* (010) Cd4ZnSe2Te3 surface (#44), film 6.6 angstroms in thickness: HSE06 ionization energy 5.7 eV
* AgSbS2 (#2), manganese at the silver position (2-fold site), 1 out of 8: r²SCAN+rVV10 net spin moment of the cell 4 μB, largest spin moment on one atom 4.232 μB
* La2InGe (Amm2), (010) surface, 4.6 Å film: HSEsol (remark: doubtful) density of states within about 0.2 eV of the Fermi level 0.857 states/eV per atom
* CuPdCo8Ni (#8): PET-OMat-S (machine-learned potential) volume 11 Å³/atom
* Ge6SSeTe4 (#6), neutral vacancy on the germanium sublattice (next to 2 S, 2 Se and 2 Te), 24-atom cell, chemical potentials of the pure elements: HSE06 (remark: doubtful: it includes the strain energy of another functional's geometry) defect formation energy 0.2 eV
* ordered Mg0.125Zn0.875O (#5), neutral vacancy on the zinc sublattice (site 4 of 4), 32-atom cell, chemical potentials of the pure elements: SevenNet-l3i5 (machine-learned potential) defect formation energy 5.3 eV
* Si3C (P-6m2), N substituting for C, 1 in 8: PBEsol (remark: doubtful) density of states within about 0.4 eV of the Fermi level 0.206 states/eV per atom
* A15 Mo3Ir, cadmium at the molybdenum position, 1 out of 24: TM density of states within about 0.4 eV of the Fermi level 0.973 states/eV per atom